compound	space group	system	functional	result
NbCu2	P6/mmm	-	DFT-r2SCAN	average volume per atom 13.5 Å³ per atom
MgNiIn4	Cmcm	-	r2SCAN+rVV10	E_form -0.11 eV atom⁻¹
NiMnSc2O6	P21/c	gap: own, wavelength: 413, thickness: 200	r2SCAN+U with independent particles and r2SCAN+U's gap	variation of the optical absorption onset with polarisation 0.05 eV; absorption coefficient at 413 nm 20.80 per μm; theoretical maximum solar cell efficiency for a film 200 nm thick 13.9 %; IPA optical dielectric constant 6.24
MgMo2O4	Fd-3m	-	r2SCAN+U with independent particles and r2SCAN+U's gap	Abbe's number 21.8; IPA optical dielectric constant 4.57; absorption coefficient at 589 nm 0.00 per μm; theoretical maximum solar cell efficiency for a film 30 nm thick 0.15 %
Sr6HfO8	Fm-3m	(111)-oriented surface	DFT-r2SCAN	surface energy 1.25 J/m2
CsSmCdSe3	Cmcm	-	r2SCAN+rVV10	bulk modulus B0 26 GPa
CaZn2Te3	Cc	-	r2SCAN+rVV10	total magnetic moment per atom 0.00 μB per atom
Fe5B2	Cmmm	-	DFT-r2SCAN	total magnetic moment per atom 1.74 μB per atom